1. Ba2CoAl intermetallic (R3m), cell parameters taken from Ba2CoGa: r2SCAN+rVV10 density of states N(E) averaged over approximately E_F ± 0.2 eV 1.108 states/eV per atom, average band velocity magnitude at E_F 2.055 10⁵ m/s
2. PdAu7 intermetallic (Fm-3m): MS-PBEl density of states N(E) averaged over approximately E_F ± 0.2 eV 0.319 states/eV per atom
3. Ru2CaSiGe (I4mm), cell parameters taken from CaCo2SiGe: HSE density of states N(E) averaged over approximately E_F ± 0.2 eV 0.428 states/eV per atom
4. LaNiAl intermetallic (P4/nmm): HISS density of states N(E) averaged over approximately E_F ± 0.2 eV 0.433 states/eV per atom